compound & system & method & remark & intrinsic coercive field for forward switching, from the steepest slope of the energy path [MV/cm] & Ec,int from the path's maximum slope, backward direction [MV/cm] \\
\hline
(Be, Zr)-codoped w-GaN with Be on 8.33% and Zr on 8.33% of cation sites & stress-free, single Ga₄₀Be₄Zr₄N₄₈ special quasirandom structure, collective polarization reversal through the hexagonal-BN-like intermediate & LDA & the same calculation in r2SCAN+rVV10 missed its lab check; real films switch at far lower fields & 29.2 & 30.2 \\
zinc-doped ZrO₂ in the polar Pca2_1 phase, Zn on 3.12% of cation sites with compensating V_O on 1.56% of O sites & (111) film, +2% biaxial strain, Zr₃₁ZnO₆₃ SQS cell, homogeneous polarization switching with polar and spacer layers interchanged & PBEsol & the same calculation in r2SCAN+rVV10 missed its lab check; real films switch at far lower fields & 5.7 & 4.9 \\
(Be, Sn)-codoped w-AlN with Be on 8.33% and Sn on 8.33% of cation sites & stress-free, single Al₄₀Be₄Sn₄N₄₈ special quasirandom structure, collective polarization reversal through the hexagonal-BN-like intermediate & PBEsol & the same calculation in r2SCAN+rVV10 missed its lab check; real films switch at far lower fields & 24.1 & 25.1 \\
Ba- and W-codoped o-HfO₂ (Pca2₁), Ba at 6.25% and W at 6.25% of the cation sublattice & stress-free, one Hf₂₈Ba₂W₂O₆₄ SQS, homogeneous ferroelectric reversal, oxygen shifting across the cation planes via the Pbcm phase & r2SCAN & the same calculation in r2SCAN+rVV10 missed its lab check; real films switch at far lower fields & 17.3 & 13.8 \\
polar orthorhombic (Pca21) Hf₀.₂₅Zr₀.₇₅O₂ with Ge on 3.12% of the cation sites & stress-free, one Zr₂₄Hf₇GeO₆₄ SQS, homogeneous ferroelectric reversal, oxygen shifting across the cation planes via the Pbcm phase & PBEsol & the same calculation in r2SCAN+rVV10 missed its lab check; real films switch at far lower fields & 14.8 & 15.0 \\
polar orthorhombic (Pca21) HfO2 with Y on 3.12% of the cation sites and V on 3.12% of the cation sites & stress-free, one quasi-random Hf30YVO64 cell, uniform polarization reversal with the polar and spacer layers swapping roles & r²SCAN+rVV10 & this method missed its lab check; another path to the same state is lower; real films switch at far lower fields & 14.1 & 15.0 \\
polar orthorhombic (Pca21) Hf0.5Zr0.5O2 with La on 6.25% of the cation sites and Ta on 6.25% of the cation sites & (001) film at 0% biaxial strain, one quasi-random Hf14Zr14La2Ta2O64 cell, uniform polarization reversal with oxygen crossing the cation planes, through Pbcm & r2SCAN & the same calculation in r2SCAN+rVV10 missed its lab check; real films switch at far lower fields & 16.7 & 16.1 \\
polar orthorhombic (Pca21) Hf0.5Zr0.5O2 with Sr on 3.12% of the cation sites and compensating vacancies on 1.56% of the O sites & (001) film at +3% biaxial strain, one quasi-random Zr16Hf15SrO63 cell, uniform polarization reversal with oxygen crossing the cation planes, through Pbcm & r²SCAN+rVV10 & this method missed its lab check; real films switch at far lower fields & 15.7 & 15.6 \\
yttrium-doped HfO₂ in the polar Pca2_1 phase, Y on 6.25% of cation sites with compensating V_O on 1.56% of O sites & (111)-oriented film at 0% epitaxial strain, biaxial, one Hf₃₀Y₂O₆₃ special quasirandom structure, uniform switching through the Pbcm phase, oxygen ions passing through the cation planes & r2SCAN & the same calculation in r2SCAN+rVV10 missed its lab check; real films switch at far lower fields & 19.6 & 19.1 \\
erbium-doped HfO₂ in the polar Pca2_1 phase, Er on 6.25% of cation sites with compensating V_O on 1.56% of O sites & +2% biaxially strained (111) film, disorder represented by a single Hf₃₀Er₂O₆₃ SQS, concerted polarization flip along the tetragonal pathway & r2SCAN & the same calculation in r2SCAN+rVV10 missed its lab check; the tetragonal structure is distorted; real films switch at far lower fields & 12.6 & 10.6 \\
polar orthorhombic (Pca21) ZrO₂ with Sn on 6.25% of the cation sites & (111) film, 0% biaxial strain, Zr₃₀Sn₂O₆₄ SQS cell, homogeneous polarization switching with polar and spacer layers interchanged & r2SCAN & the same calculation in r2SCAN+rVV10 missed its lab check; real films switch at far lower fields & 9.5 & 9.5 \\
polar orthorhombic Hf₀.₅Zr₀.₅O₂ (space group Pca2₁) & 0% biaxially strained (101) film, disorder represented by a single Hf₁₆Zr₁₆O₆₄ SQS, concerted polarization flip along the tetragonal pathway & r2SCAN & the same calculation in r2SCAN+rVV10 missed its lab check; real films switch at far lower fields & 14.4 & 15.0 \\
(Sr, Ge)-codoped w-AlN with Sr on 12.5% and Ge on 12.5% of cation sites & stress-free, single Al₃₆Sr₆Ge₆N₄₈ special quasirandom structure, collective polarization reversal through the hexagonal-BN-like intermediate & LDA & the same calculation in r2SCAN+rVV10 missed its lab check; real films switch at far lower fields & 37.1 & 34.9 \\
Mg- and Nb-codoped o-HfO₂ (Pca2₁), Mg at 3.12% and Nb at 6.25% of the cation sublattice & zero external stress, one special quasi-random Hf₂₉Nb₂MgO₆₄ cell, domain-wall-free switching with interchange of the spacer and polar layers & r2SCAN & the same calculation in r2SCAN+rVV10 missed its lab check; another path to the same state is lower; real films switch at far lower fields & 16.6 & 19.9 \\
(Be, Ti)-codoped w-AlN with Be on 8.33% and Ti on 8.33% of cation sites & stress-free, single Al₄₀Be₄Ti₄N₄₈ special quasirandom structure, collective polarization reversal through the hexagonal-BN-like intermediate & LDA & the same calculation in r2SCAN+rVV10 missed its lab check; real films switch at far lower fields & 17.9 & 17.7 \\
polar orthorhombic (Pca21) Hf0.5Zr0.5O2 with Al on 3.12% of the cation sites, Gd on 3.12% of the cation sites and compensating vacancies on 1.56% of the O sites & stress-free, one quasi-random Hf15Zr15AlGdO63 cell, uniform polarization reversal through the tetragonal structure & r2SCAN & the same calculation in r2SCAN+rVV10 missed its lab check; real films switch at far lower fields & 9.2 & 7.8 \\
gallium-doped ZrO₂ in the polar Pca2_1 phase, Ga on 6.25% of cation sites with compensating V_O on 1.56% of O sites & (001)-oriented film at +1% epitaxial strain, biaxial, one Zr₃₀Ga₂O₆₃ special quasirandom structure, uniform switching through the Pbcm phase, oxygen ions passing through the cation planes & r2SCAN & the same calculation in r2SCAN+rVV10 missed its lab check; real films switch at far lower fields & 16.4 & 14.1 \\
polar orthorhombic (Pca21) Hf0.5Zr0.5O2 with Ti on 12.5% of the cation sites & (001) film at -2% biaxial strain, one quasi-random Hf14Zr14Ti4O64 cell, uniform polarization reversal through the tetragonal structure & r2SCAN & the same calculation in r2SCAN+rVV10 missed its lab check; real films switch at far lower fields & 15.4 & 15.2 \\
yttrium-doped Hf₀.₅Zr₀.₅O₂ in the polar Pca2_1 phase, Y on 12.5% of cation sites with compensating V_O on 3.12% of O sites & (111)-oriented film at 0% epitaxial strain, biaxial, one Hf₁₄Zr₁₄Y₄O₆₂ special quasirandom structure, uniform switching through the Pbcm phase, oxygen ions passing through the cation planes & r2SCAN & the same calculation in r2SCAN+rVV10 missed its lab check; real films switch at far lower fields & 23.5 & 28.6 \\
(Li, B)-codoped w-ZnO with Li on 8.33% and B on 8.33% of cation sites & stress-free, single Zn₄₀Li₄B₄O₄₈ special quasirandom structure, collective polarization reversal through the hexagonal-BN-like intermediate & r2SCAN & the same calculation in r2SCAN+rVV10 missed its lab check; real films switch at far lower fields & 18.1 & 24.1 \\
polar orthorhombic (Pca21) Hf0.5Zr0.5O2 with Sc on 12.5% of the cation sites and compensating vacancies on 3.12% of the O sites & (111) film at 0% biaxial strain, one quasi-random Hf14Zr14Sc4O62 cell, uniform polarization reversal with the polar and spacer layers swapping roles & LDA & the same calculation in r2SCAN+rVV10 missed its lab check; real films switch at far lower fields & 9.4 & 4.0 \\
Si-doped wurtzite Al₀.₇₅Sc₀.₂₅N with Si on 6.25% of cation sites and charge-compensating vacancies on 2.08% of cation sites & (0001) film with εxx = εyy = -3% in the film plane, one Al₃₂Sc₁₂Si₃N₄₈ SQS supercell, all dipoles reversed together via the layered hexagonal structure & PBEsol & the same calculation in r2SCAN+rVV10 missed its lab check; real films switch at far lower fields & 36.1 & 36.7 \\
scandium-doped HfO₂ in the polar Pca2_1 phase, Sc on 6.25% of cation sites with compensating V_O on 1.56% of O sites & -1% biaxially strained (111) film, disorder represented by a single Hf₃₀Sc₂O₆₃ SQS, concerted polarization flip along the tetragonal pathway & LDA & the same calculation in r2SCAN+rVV10 missed its lab check; real films switch at far lower fields & 15.3 & 13.7 \\
(Be, Hf)-codoped w-AlN with Be on 8.33% and Hf on 8.33% of cation sites & stress-free, single Al₄₀Be₄Hf₄N₄₈ special quasirandom structure, collective polarization reversal through the hexagonal-BN-like intermediate & r²SCAN+rVV10 & this method missed its lab check; real films switch at far lower fields & 21.4 & 22.3 \\